Computed values

compound & case & functional & remark & result \\
\hline
amorphous TiO2 with 4.1 OH per nm² & reaction [C4H9S]* + Ru(tmm)(CO)3 → [C4H9S]Ru(tmm)(CO)2* + CO (Ru(tmm)(CO)3 = tricarbonyl(trimethylenemethane)ruthenium) at a full inhibitor layer of butanethiol (bound by BuSH + OH* → C4H9S* + H2O; 2.7 per nm²), less one molecule per cell,, 1.46 nm² cell, gas at 10 Pa & transition-state theory on r2SCAN+rVV10 & not checked against measurements; from a constrained structure, not a true saddle; one patch of a glass that a learned potential made; with estimated vibrations & Arrhenius activation energy of the reaction from the adsorbed state (250 °C) 0.90 eV; log10 of the prefactor of the reaction from the adsorbed state in s⁻¹ (250 °C) 13.2; log10 of the rate constant of the reaction from the adsorbed state in s⁻¹ (250 °C) 4.5; log10 of the reverse rate constant in s⁻¹ (250 °C) 10.0; log10 of the reaction probability per collision (250 °C) -8.3 \\
baddeleyite-type HfO2 & copper-on-hafnium substitution, charge +1, spin 1, about C1 symmetry, nucleus: O with 1 Cu at 1.80 Å and 2 Hf at 2.08 to 2.20 Å, 2.62 Å from the atom with the most spin & r2SCAN on HSE06 geometries & a lower, rearranged state exists; the ground state is unsure; in a test radical the isotropic part was over 25% off the all-electron value & isotropic ¹⁷O hyperfine coupling a -3.10 MHz; axial ¹⁷O hyperfine coupling b (A∥ = a + 2b) -4.88 MHz \\
amorphous In-Ga-Zn-O (In:Ga:Zn = 1:3:2) & O atom (bonded to 3 Ga; 3.49 Å from the defect) at an O vacancy holding two H (charge +2; as one H on metal and a hydroxyl; the missing O was bonded to 2 In, 1 Ga and 1 Zn; nearest metals Ga at 1.7 Å, In at 2.2 Å, Zn at 2.6 Å, In at 2.7 Å and Ga at 3.7 Å) & HSE06 on r2SCAN geometries & such values missed their lab check; a learned potential made the glass & quadrupole coupling C_Q of ¹⁷O 4.52 MHz \\
gaseous c-C3F6 & name: hexafluorocyclopropane & ωB97M-V//ωB97X-D3(BJ) & not checked against measurements & adiabatic ionization energy (the cation is rearranged) 10.05 eV; anion vertical detachment energy 1.80 eV \\
H_O in a-InGaZnO4 (cooling rate 3 K/ps) & Fermi level at the conduction band minimum (CBM), statistics over 22 possible electron trap sites & HSE06 & a learned potential made the glass; not checked against measurements & share of sites whose stable charge is +1 100 % \\
anatase-type TiO2 containing 1 oxygen vacancy and 2 Ti-site Al for every 16 formula units & single SQS, zero stress, space group P1, ideal anatase axes with a ≤ b & LDA & the same calculation in PBEsol on the r2SCAN+rVV10 structure missed its lab check & optical permittivity along a 6.26; optical permittivity along b 6.05; optical permittivity along c 5.73 \\
CH3NHCH adsorbed on δ-Ni2Si(100) (b < a < c setting) with Ni termination & - & r2SCAN+rVV10//rev-vdW-DF2 & the same calculation in rev-vdW-DF2 missed its lab check & formation energy (against CH4(g), NH3(g) and H2(g)) 1.90 eV \\
aqueous [Al(C6H5O7)(H2O)3] & octahedral, singlet, ligand bound by 1 alcohol O and 2 carboxyl O, protonated at carboxyl O; ligand, in any protonation state: citrate & B3LYP-D4/C-PCM with no outer waters & - & O-H bond length of the most positive H 0.972 Å; zero-point energy 513.5 kJ/mol; coordination number of Al 6 \\